When ScMg5Ga2 in Immm is calculated with r2SCAN+rVV10, the formation energy is -0.14 eV/atom. We ran DFT-r2SCAN on SrGeSe$_2$ in P2$_1$/c and found that its formation energy is -1.28 eV/atom. We ran DFT-HSE06 on CuAlTeSe in Cc and found that its formation energy is -0.65 eV/atom. We ran r2SCAN+rVV10 on Tl$_2$CO$_3$ in C2/m and found that its formation energy is -1.24 eV/atom. In the lab, it shows a formation enthalpy of -699.6 kJ/mol (298.15 K). When Ag$_8$Bi$_7$ScF$_{32}$ in I4/mmm is calculated with r2SCAN0, the formation energy is -2.29 eV/atom. When Mg$_2$PtCu$_3$ in R-3m is calculated with DFT-r2SCAN, the formation energy is -0.38 eV/atom. We ran DFT-r2SCAN on Co$_2$P$_2$O$_7$ in C2/m and found that its formation energy is -1.98 eV/atom. When RhSe$_2$Cl$_7$ in P2$_1$/c is calculated with r2SCAN+rVV10, the formation energy is -0.63 eV/atom. We ran DFT-r2SCAN on TbNi4Si in Cmmm and found that its formation energy is -0.60 eV/atom. When Mn4Ir7Ge6 in Im-3m is calculated with DFT-r2SCAN, the formation energy is -0.37 eV/atom. When Dy2AgO4 in Cmce is calculated with r2SCAN+rVV10, the formation energy is -2.90 eV/atom. When Ti$_2$SnO$_6$ in P4$_2$/mnm is calculated with DFT-HSE06, the formation energy is -2.65 eV/atom. When Y$_2$Ni$_2$In in P4/mbm is calculated with DFT-r2SCAN, the formation energy is -0.50 eV/atom. When C$_4$N$_5$S$_3$ in P2$_1$/c is calculated with r2SCAN+rVV10, the formation energy is 0.28 eV/atom. We ran DFT-r2SCAN on Ca$_5$(BO$_3$)$_3$F in Cm and found that its formation energy is -3.23 eV/atom. When Cd$_2$Sn$_2$As$_3$N in C2 is calculated with r2SCAN+rVV10, the formation energy is -0.05 eV/atom.